DFT results

Formula, System, Theory, Remark, Result
"NH2/NH-terminated amorphous Si3N4 (4.3 NH2/nm², 4.3 NH/nm²)", "reaction Ru(dmbd)(CO)3 → RuC9H10O3(NH2)* (in which the surface's Si-N bond parts, with what it took from the surface in brackets; Ru(dmbd)(CO)3 = tricarbonyl(2,3-dimethylbutadiene)ruthenium) at a full inhibitor layer of acetic acid (bound by AcOH + NH2* → C2H3O2* + NH3; 4.3 per nm²), supercell area of 1.16 nm²", optB88-vdW//r²SCAN+rVV10, not checked against measurements; its edge-sharing tetrahedra may be unusually reactive; one patch of a glass that a learned potential made; the slab has a lower form, "transition-state energy relative to the separated reactants 0.81 eV; activation energy E_a referenced to the adsorbed state 1.73 eV; ΔE_TS = E_TS(with inhibitor) − E_TS(without inhibitor), best site on each surface -0.04 eV; E(adsorbed products) − E(separated reactants) -0.66 eV"
amorphous Al2O3 with 7.2 OH per 100 Å² of surface, "reaction [C5H7O2]* + MoCp2H2 → H* + [C5H7O2]MoH(C5H5)2 (MoCp2H2 = bis(cyclopentadienyl)dihydridomolybdenum) at a full inhibitor layer of acetylacetone (enol) (bound by Hacac + OH* → C5H7O2* + H2O; 3.6 per nm²), supercell area of 1.11 nm²", HSE06-D3(BJ)//r²SCAN+rVV10, "not checked against measurements; from a constrained structure, not a true saddle; one patch of a glass that a learned potential made; the slab has a lower form", transition-state energy relative to the separated reactants 8.35 eV; activation energy E_a referenced to the adsorbed state 9.01 eV
bare W(110) surface, "reaction HfCp(NMe2)3 → C11H22HfN3* + H* (by C-H scission; HfCp(NMe2)3 = (cyclopentadienyl)tris(dimethylamido)hafnium) at a full inhibitor layer of ethanol (bound by EtOH → C2H5O* + ½ H2; 6.7 per nm²), supercell area of 1.48 nm²", optB88-vdW//r²SCAN+rVV10, not checked against measurements; an unconfirmed saddle, "transition-state energy relative to the separated reactants 1.57 eV; activation energy E_a referenced to the adsorbed state 2.54 eV; ΔE_TS = E_TS(with inhibitor) − E_TS(without inhibitor), best site on each surface 4.09 eV"
bare Ru(0001) surface, "reaction Ru(dmpd)2 → C14H21Ru* + H* (by C-H scission; Ru(dmpd)2 = bis(2,4-dimethylpentadienyl)ruthenium) at a full inhibitor layer of aniline (bound by aniline → C6H6N* + ½ H2; 1.9 per nm²), less one molecule per cell,, supercell area of 1.57 nm²", r²SCAN+rVV10, not checked against measurements, "transition-state energy relative to the separated reactants -2.64 eV; activation energy E_a referenced to the adsorbed state 0.04 eV; ΔE_TS = E_TS(with inhibitor) − E_TS(without inhibitor), best site on each surface 1.01 eV; E(adsorbed products) − E(separated reactants) -3.31 eV"
amorphous SiO2 with 4.1 OH per 100 Å² of surface, "reaction Ru(tmm)(CO)3 → Ru(tmm)(CO)2* + CO (Ru(tmm)(CO)3 = tricarbonyl(trimethylenemethane)ruthenium) at a full inhibitor layer of 2,2,6,6-tetramethyl-3,5-heptanedione (enol) (bound by Hthd + OH* → C11H19O2* + H2O; 1.4 per nm²), supercell area of 1.45 nm²", ωB97M-V//r²SCAN+rVV10, not checked against measurements; an unconfirmed saddle; one patch of a glass that a learned potential made; the reference layer relaxed to a lower form; the slab has a lower form, "transition-state energy relative to the separated reactants 1.29 eV; activation energy E_a referenced to the adsorbed state 1.89 eV; ΔE_TS = E_TS(with inhibitor) − E_TS(without inhibitor), best site on each surface 0.45 eV"
clean TiN(100), "reaction [C2H3O2]* + Mo(PhEt)2 → [C2H3O2]Mo(PhEt)* + PhEt (Mo(PhEt)2 = bis(ethylbenzene)molybdenum) at a full inhibitor layer of acetic acid (bound by AcOH → C2H3O2* + ½ H2; 5.6 per nm²), less one molecule per cell,, supercell area of 1.78 nm²", rev-vdW-DF2//r²SCAN+rVV10, "not checked against measurements; from a constrained structure, not a true saddle", transition-state energy relative to the separated reactants 2.61 eV; activation energy E_a referenced to the adsorbed state 3.45 eV
amorphous HfO2 with 6.7 OH per 100 Å² of surface, "reaction O-[C5H13O2Si]* + Hf(OtBu)4 → O-Hf(OtBu)3* + [C5H13O2Si]OtBu* (Hf(OtBu)4 = tetrakis(tert-butoxo)hafnium) at a full inhibitor layer of trimethoxy(propyl)silane (bound by Si(nPr)(OMe)3 + H* → SiC5H13O2* + CH4O; 2.5 per nm²), supercell area of 1.19 nm²", r²SCAN+rVV10, not checked against measurements; a higher saddle may lie on the way; an unconfirmed saddle; one patch of a glass that a learned potential made, transition-state energy relative to the separated reactants 2.12 eV